1. AgCdInS₃ (Cm): HSE06 hybrid DFT computed band gap E_g 1.27 eV
2. Ba4Te3S (Pm-3m): GW (G0W0 from HSE06) computed band gap E_g 3.08 eV
3. TaNbCTe₂ (C2/m): r2SCAN meta-GGA computed band gap E_g 0.00 eV
4. Pb₆CdSe₇ (I4/mmm): ωB97X (remark: doubtful: the k-mesh, or the interpolation on it, may be too coarse) computed band gap E_g 7.65 eV
5. GdSnN (P4/nmm), under an applied pressure of 2 GPa: HSE06 hybrid DFT computed band gap E_g 0.00 eV
6. Mo₂Si₃C₅ (R3m), ε_[0001] = -1.5%, uniaxial: HSE06 hybrid DFT computed band gap E_g 0.00 eV
7. CaAu₂Si₂ (I4/mmm), fixed CaAu₂Ge₂ cell: HSE06 hybrid DFT computed band gap E_g 0.00 eV
8. PdAuZn₁₀ (C2/m): HISS computed band gap E_g 0.00 eV
9. ordered Ga₀.₈Al₀.₂As₀.₄Sb₀.₆ (Imm2): HISS computed band gap E_g 1.13 eV
10. Co4HfNbSi4 (Cmmm): HISS computed band gap E_g 0.00 eV
11. germyl chloride (Cmc2₁), under an applied pressure of 3 GPa: GW (G0W0 from HSE06) computed band gap E_g 7.57 eV
12. BiSbAlS₄Cl (Cm), fixed BiSbAlS₄Br cell: HSE06+D3(BJ) computed band gap E_g 2.30 eV
13. CaCu₂AgZn₂ (P3̄m1): HSE03 computed band gap E_g 0.00 eV
14. HgZn4SSe4 (R3m): CAM-B3LYP computed band gap E_g 3.64 eV
15. Na₂TlBiI₆ (R3): r2SCAN meta-GGA computed band gap E_g 2.50 eV
16. NaLuO₂ (P6₃/mmc): PBEsol0 computed band gap E_g 5.87 eV
17. Y₂ScCu₃O₆ (C2/m): r2SCAN meta-GGA computed band gap E_g 2.74 eV
18. Pb₃Ge₁₁ (R3m), fixed Sn₃Ge₁₁ cell: HSE06 hybrid DFT computed band gap E_g 0.00 eV
19. Mg₂GeZnO₄ (Pmm2), fixed Mg₂SnZnO₄ cell: GW (G0W0 from r2SCAN) computed band gap E_g 2.59 eV
20. InGa₄N₂As₃ (R3m), under an applied pressure of 6 GPa: DFT-LDA computed band gap E_g 0.00 eV
21. ordered Ta₀.₂₅Nb₀.₇₅NO (Cm): HSE06 hybrid DFT computed band gap E_g 2.82 eV
22. aluminium nitride (Fm3̄m), biaxially strained by -1.5% in the (111) plane, cell otherwise fixed: HSE06 hybrid DFT computed band gap E_g 6.29 eV [lab value: unstrained AlN (phase not stated): band gap 6.2 eV (298 K, second group's measurement, ±0.1 eV, optical absorption)]
23. chalcopyrite ZnSiSb₂: HSE06 hybrid DFT computed band gap E_g 1.15 eV
24. CsAgSnCl6 (P312): r2SCAN0 computed band gap E_g 4.37 eV